[r²SCAN] hexagonal molybdenum phosphide (P-6m2), silicon substitutional on molybdenum (Si_Mo) (remark: not checked against measurements): heat of solution of silicon (references: bulk Si and bulk Mo) = 4.17 eV